## tetragonal HfTa2Fe (P4/mmm, No. 123)
SevenNet-l3i5 (machine-learned potential) results
volume: 17.4 Å³/atom

## orthorhombic WAl (Cmmm, No. 65)
r²SCAN results
transverse speed of sound in a polycrystal: 2.795 km/s
elastic Debye temperature: 376.0 K

## Mg3NF3 (Pm-3m)
PET-MAD-S 1.6 (machine-learned potential) results
formation energy: -2.83 eV/atom

## HfSiC2 (P3m1)
SevenNet-l3i5 (machine-learned potential) results
volume: 13.2 Å³/atom

## SrIn2Si2 (P4mm)
PET-OMat-S (machine-learned potential) results
elastic constant C11: 60.75 GPa
elastic constant C12: 27.21 GPa
elastic constant C13: 23.28 GPa
elastic constant C33: 52.02 GPa
elastic constant C44: -10.36 GPa

## Cs6CdZnBr10 (I-42m), +2% biaxial strain in the (001) plane
PET-OMAD-S (machine-learned potential) results
energy relative to the unstrained cell: 1.195 meV/atom
mean in-plane stress, positive in tension: 0.237 GPa

## monoclinic MnFe7 (P2/m, No. 10), under biaxial strain of +3% in the (001) plane
MEAM (force field) results
volume: 12.3 Å³/atom

## 1T-HfSe2 (P-3m1), -0.5% uniaxial strain along [11-20]
PBE+D3(BJ) results
lattice constant a: 3.714 Å
lattice constant c: 6.071 Å
density: 7.727 g/cm³
mean distance to the nearest neighbour: 2.666 Å
shortest distance from Hf to its first shell of neighbours: 2.666 Å
longest distance from Hf to its first shell of neighbours: 2.670 Å
measured: unstrained HfSe2 (1T, P-3m1): a = 3.74, c = 6.14 Å; unstrained HfSe2 (P-3m1): density = 7.46 g/cm³

## trigonal Cd2ZnS2Se (P3m1, No. 156), +2.25% equibiaxial strain in (0001), other strain components zero
GGA-PBEsol results
hole mass (harmonic mean over directions): 0.285 m_e
energy relative to the unstrained cell: 8.492 meV/atom
mean in-plane stress, positive in tension: 2.683 GPa

## SnSi3O8 (Fmm2)
SevenNet-l3i5 (machine-learned potential) results
volume: 20.3 Å³/atom

## SnSi3C4 (P-43m), +1.6% uniaxial strain along [111]
GGA-PBE results
hole mass (harmonic mean over directions): 0.618 m_e
energy relative to the unstrained cell: 3.846 meV/atom
uniaxial stress, positive in tension: 6.516 GPa

## Co2PtNi2 (R-3m), +0.8% biaxial strain in the (0001) plane
GGA-PBEsol results
remark: doubtful
energy relative to the unstrained cell: 2.261 meV/atom